Simulation summary

LAK predicts that CsRb$_2$Ag$_3$As$_2$ (space group R-3m, no. 166) has a hole mass (harmonic mean over directions) of 0.857 m_e.
SOGGA predicts that Na$_4$ZnP$_2$ (space group R-3m, no. 166) has a hole mass (harmonic mean over directions) of 0.805 m_e.
HSE06 gives Cs$_2$H$_2$Te (space group C2/c, no. 15) (biaxial ε$_∥$ = -1%, (010) plane) (remark: doubtful) a hole mass (harmonic mean over directions) of 2.014 m_e.
r2SCAN gives CaBi2SnO6 (space group P-6m2) a hole mass (harmonic mean over directions) of 1.680 m_e.
PBEsol gives Zn$_2$Ge$_3$O$_8$ (space group C2/m, no. 12) (remark: doubtful) a hole mass (harmonic mean over directions) of 1.589 m_e.
r2SCAN gives Sr2CdZnO2Se2 (space group P3m1) a hole mass (harmonic mean over directions) of 0.484 m_e, a shear modulus (Hill average) of 27.57 GPa, a Young's modulus (Hill average) of 71.69 GPa, an elastic constant C11 of 103.2 GPa and an elastic constant C12 of 47.63 GPa.
r2SCAN predicts that Mg$_2$Cd$_2$S$_3$Se (space group R3m, no. 160) (at the lattice parameters of Mg$_2$Zn$_2$S$_3$Se) has a hole mass (harmonic mean over directions) of 0.537 m_e and a median energy of the optical transitions of 7.183 eV.
TASK predicts that carbon ditelluride (CTe$_2$) (space group P4$_2$/mnm, no. 136) (at p = 2 GPa) (remark: doubtful) has a hole mass (harmonic mean over directions) of 0.378 m_e.
r2SCAN gives Be$_3$SeTe$_2$ (space group Cc, no. 9) a hole mass (harmonic mean over directions) of 0.358 m_e.
TASK gives K$_2$NbVS$_4$ (space group P-6m2, no. 187) a hole mass (harmonic mean over directions) of 0.806 m_e.
r2SCAN+rVV10 predicts that C4H9PO4Te (space group Pc) has a hole mass (harmonic mean over directions) of 1.405 m_e.
GAM gives In4Al2P3As3 (space group P3m1) a hole mass (harmonic mean over directions) of 0.139 m_e, a shear modulus (Hill average) of 34.38 GPa, a Young's modulus (Hill average) of 85.35 GPa, an elastic constant C11 of 106.2 GPa and an elastic constant C12 of 32.30 GPa.
PBEsol predicts that tetragonal SrZrO3 (space group I4/mcm) (remark: doubtful) has a hole mass (harmonic mean over directions) of 2.710 m_e.
PBEsol+U gives MgZn$_3$Se$_2$Te$_2$ (space group Cmm2, no. 35) a hole mass (harmonic mean over directions) of 0.275 m_e.
HSE06 gives SrCuSF (space group P4/nmm) (remark: doubtful) a hole mass (harmonic mean over directions) of 0.880 m_e.
r2SCAN predicts that Cu$_2$B$_2$SSe$_3$ (space group C2, no. 5) (ordered, space group C2, 42% unlike pairs) has a hole mass (harmonic mean over directions) of 0.469 m_e and an energy relative to the C2 order with 50% unlike pairs of 6.522 meV/atom.